Calculated properties

## bare (110)-oriented tungsten surface, surface W atom (bonded to 10 W, and to C and W of the adsorbate; level with the adsorbate-free surface's top heavy atom) beside the adsorbed product of the step W(CO)5* → W(CO)4* + CO* (earlier: W(CO)6 dissociates at its bond to CO), surface concentration Γ = 0.88 nm⁻²
r2SCAN on r2SCAN+rVV10 geometries results
remark: the product may have lower forms
ground-state Bader charge of W: 0.21 e
final-state Bader charge of W, including the core-hole charge: -0.41 e

## clean GaN(10-10), W atom (bonded to 6 F, and to N of the surface) of intact adsorbed WF6, surface concentration Γ = 1.01 nm⁻²
r2SCAN on r2SCAN+rVV10 geometries results
remark: partly dissociated, with a bond stretched by over 18%; less sure, as electrons probably drifted into a level that the hole pulls down
final-state Bader charge of W, including the core-hole charge: 2.94 e
adsorbate Bader electron gain in the core-hole state (overstates charge transfer): 0.76